Compound  Space group  Case  Method  Result
K5PoO6  C2/m  -  r²SCAN  net spin moment 0.1 μ_B/atom
Be2PdZr2  No. 127  -  r²SCAN  zz component of the Zr electric-field-gradient tensor in its principal axis system -8.96 ×10²¹ V/m²; electric field gradient asymmetry η at the zirconium nucleus 0.83; Zr quadrupolar coupling constant C_Q (absolute value) 38.1 MHz; Zr NQR frequency ν_NQR (highest line) 10.4 MHz; zz component of the Pd electric-field-gradient tensor in its principal axis system 13.9 ×10²¹ V/m²; electric field gradient asymmetry η at the palladium nucleus 0.00
Rb2H5B  No. 44  -  HSE06  calculated min. direct gap 4.84 eV; calculated E_g (with SOC) 4.84 eV
LaIrH6  R-3m  -  r²SCAN  cell volume per atom 10 Å³ per atom
GaPtIrSc  No. 47  -  r²SCAN  real part of the dielectric function at 633 nm 4.5; optical dielectric constant (imaginary part, 633 nm) 14
TiIrZn2  Pmmn  -  r²SCAN  elastic tensor component C11 309 GPa; elastic tensor component C12 144 GPa; elastic tensor component C13 95.2 GPa; elastic tensor component C22 235 GPa; elastic tensor component C23 129 GPa; elastic tensor component C33 237 GPa
AgLiK2Te2  No. 72  -  r2SCAN+rVV10  splitting of the top two valence bands 0.04 eV
FeTiGe  No. 139  -  r²SCAN  absorptive part of the interband relative permittivity at 3 eV 14; absorptive part of the interband relative permittivity at 5 eV 9.7
Sc6RuAs2  P-62m  -  r²SCAN  Curie-Weiss temperature θ_CW 76 K
C14H26Cl4Hg2N2O4P2S2  No. 2  -  r2SCAN+rVV10  m_h* at 3° from [101] 3.3 mₑ; m* of holes at 23° from the a-axis 28 mₑ
Bi2SnTe  No. 129  Mössbauer hyperfine parameters of 119Sn  r2SCAN+rVV10  Sn Mössbauer isomer shift with respect to CaSnO3 or SnO2 3.39 mm/s; quadrupole splitting ΔE_Q of Sn 0.50 mm/s; zz component of the Sn electric-field-gradient tensor in its principal axis system -5.99 ×10²¹ V/m²; electric field gradient asymmetry η at the tin nucleus 0.01
AuPd2La  No. 123  -  r²SCAN  mean Bader charge on lanthanum atoms 1.55 e; mean Bader charge on palladium atoms -0.43 e; mean Bader charge on gold atoms -0.70 e
InZnAuSc  No. 216  -  r²SCAN  density of states at the Fermi energy including spin-orbit interaction 0.29 per eV per atom
MnCaO2  No. 123  -  r2SCAN+U  m_e* 0.34 mₑ
CoB  No. 63  -  r²SCAN  bulk modulus 296 GPa
InPt9Mn2  No. 123  -  r²SCAN  orbital-resolved DOS at E_F for Mn 3d (eV⁻¹ per Mn atom) 0.26; orbital-resolved DOS at E_F for Pt 5d (eV⁻¹ per Pt atom) 0.84; orbital-resolved DOS at E_F for In 5s (eV⁻¹ per In atom) 0.12; orbital-resolved DOS at E_F for In 5p (eV⁻¹ per In atom) 0.11
ZrInAuTe3  No. 11  -  r2SCAN+rVV10  shear modulus 13.5 GPa; tensile modulus 35.9 GPa; transverse contraction ratio 0.33; crystallographic density D_x 7.60 g/cc; bulk modulus 34.2 GPa; A_U 6.5
FeInUS3  Cmcm  -  HSE06  calculated band gap in one spin channel 2.81 eV
ScSbO4  No. 15  -  r2SCAN shifted to the HSE06 gap  refractive index in the long-wavelength limit 2.03; high-frequency dielectric constant ε_∞ 4.11; optical constant n at 589 nm 2.07; long-wavelength birefringence 0.073; birefringence Δn at 589 nm 0.076; Abbe value 35
HfAl2Sr3O9  No. 164  -  r²SCAN  intraband plasma frequency 1.88 eV; root-mean-square Fermi velocity 2.28 ×10⁵ m/s; ρ_0 × λ 34.6 ×10⁻¹⁶ Ω m²; ħω_p,min 1.61 eV; Drude plasma energy (maximum over directions) 2.01 eV; ρ_0λ along the best axis 30.9 ×10⁻¹⁶ Ω m²
Zn4TaHf  No. 216  -  r²SCAN  zz component of the Hf electric-field-gradient tensor in its principal axis system -4.34 ×10²¹ V/m²; electric field gradient asymmetry η at the hafnium nucleus 0.00; Hf quadrupolar coupling constant C_Q (absolute value) 354 MHz; Hf NQR frequency ν_NQR (highest line) 75.8 MHz; zz component of the Ta electric-field-gradient tensor in its principal axis system -5.38 ×10²¹ V/m²; electric field gradient asymmetry η at the tantalum nucleus 0.00
CuTl2KCl5  No. 72  -  r2SCAN+rVV10 shifted to the HSE06 gap  refractive index in the long-wavelength limit 2.38; high-frequency dielectric constant ε_∞ 5.68; optical constant n at 589 nm 1.71; long-wavelength birefringence 0.336; birefringence Δn at 589 nm 0.839; photon energy hν at the 1 per micron onset of direct absorption 1.10 eV
Ti2IrZn  P4/mmm  -  r²SCAN  free-carrier plasma energy without interband screening 4.42 eV; minimum Drude plasma frequency over polarization directions 3.81 eV; lowest plasmon frequency 14.83 eV; solar absorptance of an opaque sample 43 %; daylight transmission at 10 nm thickness 22 %; width of the hyperbolic region 0.00 eV
Eu2SeAt2  No. 166  -  r2SCAN+rVV10  N_v at 300 K 2.5e+20 cm^-3; splitting between the top valence band and the next same-spin band 0.00 eV; absolute energy difference between the majority- and minority-spin VBMs 2.16 eV
Ca3LiSbO6  No. 167  -  r²SCAN  nearest-neighbour Sb–O distance 1.98 Å; nearest-neighbour Li–O distance 2.25 Å; nearest-neighbour Ca–O distance 2.29 Å
MnNiSe2  No. 123  -  r2SCAN+rVV10  absorptive part of the interband relative permittivity at 0.5 eV 0.41; absorptive part of the interband relative permittivity at 0.75 eV 5.1; absorptive part of the interband relative permittivity at 1 eV 9.7; absorptive part of the interband relative permittivity at 1.25 eV 8.7; absorptive part of the interband relative permittivity at 1.5 eV 9.0; absorptive part of the interband relative permittivity at 2 eV 16
Ag2Sc  No. 63  -  r²SCAN  absorptive part of the interband relative permittivity at 3 eV 7.5; absorptive part of the interband relative permittivity at 5 eV 6.2
RhRu2Ni2  No. 12  -  r²SCAN  E_f 0.1 eV per atom
Sn4V  No. 229  -  r²SCAN  orbital-resolved DOS at E_F for V 3d (eV⁻¹ per V atom) 0.58; orbital-resolved DOS at E_F for Sn 5s (eV⁻¹ per Sn atom) 0.077; orbital-resolved DOS at E_F for Sn 5p (eV⁻¹ per Sn atom) 0.24
TaNaO2  No. 194  -  r²SCAN  E_above_hull 17 meV per atom; atomization energy per atom 6.12 eV per atom; crystallographic density D_x 9.05 g/cc; formation energy per atom including spin-orbit coupling -2.435 eV per atom
Ta2AgLaO7  No. 119  -  r2SCAN + spin-orbit coupling  r²SCAN energy gap with spin-orbit interaction 1.68 eV
Pt2RhSr6  No. 162  -  r²SCAN  absorptive part of the interband relative permittivity at 0.5 eV 34; absorptive part of the interband relative permittivity at 0.75 eV 33; absorptive part of the interband relative permittivity at 1 eV 22; absorptive part of the interband relative permittivity at 1.25 eV 18; absorptive part of the interband relative permittivity at 1.5 eV 14; absorptive part of the interband relative permittivity at 2 eV 8.4